Simulation summary

formula & symmetry & case & theory & remark & result \\
\hline
AgAl(11-20) slab & No. 166 & d_slab = 5.8 Å & DFT (PBEsol) & - & average distance from each atom to its closest neighbor 2.634 angstrom; slab thickness d between the centres of the outermost atoms 4.221 angstrom; minimum atomic pair distance r_min 2.619 angstrom \\
CrSiTeS2 & - & 2D form & DFT-LDA & not the ground state; doubtful: it includes the strain energy of another functional's geometry & mixing enthalpy ΔH_mix with respect to CrSiTe3 and CrSiS3 in the same 2D structure 21.55 meV atom⁻¹ \\